DFT (PBEsol) predicts that KO$_{3}$RbSn$_{2}$ in R-3m, No. 166 has a bulk modulus of 31 GPa.
HSE06@PBE predicts that In2Ga2SSe3 in Cm has a theoretical smallest direct gap of 1.347 eV.
DFT (PBEsol) gives a (010)-oriented surface of PdPtSe$_{4}$ in P2$_{1}$/c, No. 14 (slab thickness = 8.9 Å) a mean distance to the nearest neighbour of 2.383 Å, a distance between the film's outermost nuclei of 7.736 Å and a shortest distance between two atoms of 2.364 Å.
PET-OMat-S (machine-learned potential) predicts that TiTa2VO8 in P2/m has a bulk modulus of 179 GPa.